First-principles data

## CoPTe (1 0 0) (space group Pmn2_1), 9.0 Å film
DFT (PBEsol) results
E_surf: 1.2 J/m^2

## In5AlAsSb5 (space group Cm)
DFT (PBEsol) results
calculated occupied-unoccupied gap: 0.000 eV

## Al5P2Sb3 (space group Imm2), neutral Sb-on-Al antisite (next to 1 P and 3 Sb), 30-atom cell, from the pure elements
PBEsol+D3(BJ) results
remark: doubtful: it includes the strain energy of another functional's geometry
defect formation energy: 1.8 eV

## PtNi2 (space group I4_1/amd)
PBEsol+DMFT results
long-time d-shell moment in the paramagnet (maximum over sites): 0.315 Bohr magnetons
instantaneous d-shell moment (maximum over sites): 1.056 Bohr magnetons
quasi-particle mass in units of the bare band mass: 1.880

## Fr4Na3AgS4 (space group C2/m)
DFT (PBEsol) results
calculated bandgap: 1.3 eV

## magnesium boronitride (0001) (space group P6_3/m), 11.2 Å film
r2SCAN+D4 results
IP: 5.0 eV

## CdZn4SSe4 (1 0 0) (space group I-4m2), 6.0 Å film
HSE12 results
EA: 3.4 eV

## Au2In3Sb (space group P-4m2)
SCAN+rVV10 results
average DOS within approximately ±0.4 eV of the Fermi level: 0.322 states/eV per atom